Formula	Symmetry	Case	Theory	Remark	Result
TiNb2S6(0001)	No. 193	-	vdW-DF3-opt2	-	work function 6.31 eV
stannic pyrophosphate (SnP2O7)	No. 19	-	r2SCAN+rVV10	-	formation energy -2.23 eV/atom
Th2N2Te	No. 139	-	HSE06 hybrid DFT	-	formation energy -1.98 eV/atom
Pb6Y2HfSn2Te13	No. 2	-	r2SCAN+rVV10	-	shear modulus 21 GPa; Young's modulus 52 GPa
NiAl2Se	R-3m	-	r2SCAN meta-GGA	-	shear modulus 20 GPa; Young's modulus 53 GPa
K2Au3Te3	No. 193	-	r2SCAN meta-GGA	-	density 6.19 g/cm³; energy above competing phases 55 meV/atom; cohesive energy 2.90 eV/atom; states at Fermi level 0.17 per eV per atom
Y6Ge17	No. 189	-	r2SCAN meta-GGA	-	volume 22.4 Å³/atom
Be4SiN4	No. 58	Cu_i center	r2SCAN, against HSE06's band edges	-	defect's donor level, below the conduction-band bottom 1.15 eV; defect's deepest level, from the nearer band edge 1.28 eV
BaY4Sn4Se(001)	No. 59	-	r2SCAN+rVV10	-	work function 1.61 eV
K2FeGeSi2O9	No. 2	-	r2SCAN+U	-	calculated band gap 0.82 eV
Sr9Y2Bi2Se9	No. 12	-	HSE06 hybrid DFT	-	calculated least direct gap 1.68 eV; calculated band gap with spin-orbit coupling 1.16 eV
SrIrF6(11-26)	No. 148	-	HSE06, as a correction to r2SCAN+rVV10	a learned potential puts a cut that couldn't be used 0.15 J/m² lower	ionisation energy by HSE06 8.81 eV; electron affinity by HSE06 at the most stable face 6.72 eV
Cu6ZnO8	No. 225	-	r2SCAN meta-GGA	-	formation energy -0.80 eV/atom
TmAgSe2	Pnma	-	r2SCAN meta-GGA	-	bulk modulus 56 GPa
Li3Y4AgSe2S6	No. 166	-	derived from HSE06, and from the study of doping limits (r2SCAN, against HSE06's band edges)	-	span between the two doping limits 0.14 eV
Cs2In2SiSe6	I4/mcm	-	r2SCAN+rVV10	-	net magnetic moment 0.00 μB/atom